Simulation summary

NOTi4 in #109 by r2SCAN -> n(Ti 3d) per atom summed over filled states 2.8, band center ε_3d − E_F of occupied Ti states -2.06 eV, n(O 2p) per atom summed over filled states 4.9, band center ε_2p − E_F of occupied O states -7.85 eV, n(N 2p) per atom summed over filled states 4.1, band center ε_2p − E_F of occupied N states -5.57 eV
Cs2HgPdF6 in I4/mmm by r2SCAN -> minimum Pd–F interatomic distance 1.99 Å, minimum Hg–F interatomic distance 2.04 Å, minimum Cs–F interatomic distance 3.18 Å
Br4S9V4 in #129 by r2SCAN+rVV10 -> E(VB) − E(VB−1) in the spin channel of the valence-band maximum 0.00 eV
Y2AlGe2 in Immm by r2SCAN -> plasma frequency 4.22 eV, root mean square (RMS) electron velocity on the Fermi surface 5.43 ×10⁵ m/s, resistivity–mean free path product (ρλ) 16.3 ×10⁻¹⁶ Ω m², minimum plasma frequency 3.23 eV, maximum plasma energy ħω_p 5.35 eV, resistivity–mean free path product along the best axis 11.2 ×10⁻¹⁶ Ω m²
Au5BiGa in #123 by r2SCAN -> n(Bi 6s) per atom summed over filled states 1.9, band center ε_6s − E_F of occupied Bi states -11.08 eV, n(Bi 6p) per atom summed over filled states 3.2, band center ε_6p − E_F of occupied Bi states -3.41 eV
Sb4SeTe2 in #166 by r2SCAN+rVV10 -> Im ε_inter at ħω = 3 eV 22, Im ε_inter at ħω = 5 eV 3.6
AgBSe2 in #8 by r2SCAN+rVV10 -> effective mass of holes at 23° to the ab-plane normal 0.20 mₑ, hole effective mass m_h* at 3° to the [10−1] axis 0.93 mₑ, effective hole mass parallel to b 4.2 mₑ
CuHfInTe3 in #11 by r2SCAN+rVV10 -> energy above hull (E_hull) 76 meV per atom, cohesive energy 4.06 eV/atom, density 7.30 g cm⁻³, formation energy per atom including spin-orbit coupling -0.551 eV/atom